First-principles data

Compound & Symmetry & System & Functional & Mean electron effective mass [m_e] \\
\hline
Cs$_{3}$Cl$_{2}$Br & Immm, no. 71 & -2.4% [100] uniaxial strain & vdW-DF-cx & 0.39 \\
GeSi5C6 & P3m1 & +3% uniaxial strain along [11-20], other dimensions held & DFT (LDA) & 0.41 \\